DFT results

MgZn2O3 [I-4m2], +2.4% biaxial strain in the (001) plane by DFT (PBEsol) -> frequency of the lowest Γ-point optical mode (negative values denote imaginary frequencies) 124.5 cm-1